Calculations on the reaction Al(Me-amd)(CH3)* → Al(Me-amd)* + CH3* on Ni(111) (Me-amd: N,N'-dimethylacetamidinate) with r2SCAN+rVV10//rev-vdW-DF2 (remark: the same calculation in rev-vdW-DF2 missed its lab check) yield an activation barrier from the adsorbed reactant of 0.44 eV. With r2SCAN+rVV10, we obtain for the reaction nPrCOOH → C4H7O2* + H* (by O-H scission, opening one of the surface's Si-N bonds; nPrCOOH = butanoic acid) on non-crystalline Si₃N₄ with 4.3 surface NH₂ and 4.3 surface NH per square nanometer (cell footprint 1.16 nm²) (remark: its edge-sharing tetrahedra may be unusually reactive; one patch of a glass that a learned potential made; the slab has a lower form) a length of the new H-N bond in the product of 1.01 Å and a length of the new O-Si bond in the product of 1.70 Å. With r²SCAN, we obtain for Pd on Ru's site at the I2 stacking fault on (0001) in Ru in P63/mmc (remark: this method missed its lab check; the reference site may not be converged) a change in the fault energy per 1% of sites (estimated for a dilute random solution) of -19.0 mJ/m². With r2SCAN + T-matrix and Boltzmann transport, we obtain for As_N in AlN (charge state +2, 2 unpaired electrons, free-carrier scattering neglected, defect concentration 1 × 10²⁰ cm⁻³, directionally averaged) (remark: this method missed its lab check on dopants that give free carriers; leaves out scattering by the defect's spin or reorientation; rough, as its electronic state depends on the k-points) a lattice thermal conductivity at 300 K (with only the defect's mass change) of 166 W/(m K).